Formula, Case, Functional, Remark, Specific resistance for spin-up electrons [fΩ m²], AR_↓ [fΩ m²]
Mn at the Σ3 (112)[1-10] symmetric tilt grain boundary in fcc Ir, "substituting for Ir, 5.52 solute atoms per nm²", LDA + Landauer transport, the same calculation in r2SCAN missed its lab check on pure metals' clean boundaries; what a magnetic solute adds depends strongly on the functional; may not be converged, 1.19, 1.65
Σ9 (114) twin boundary in B20 CoSi, -, PBEsol + Landauer transport, "the same calculation in r2SCAN missed its lab check on pure metals' clean boundaries; sensitive to the cell, as the crystal has few channels; its magnetic state is unsure", 54.6, 54.6